Simulation summary

[PET-OMat-S (machine-learned potential)] TiPdSi₂ (titanium palladium silicide) [Pmn2₁]: formation energy = -0.52 eV atom⁻¹